1. Zn₂Sn₃O₈ (C2/m, No. 12): r²SCANh volume 12.2 Å³ per atom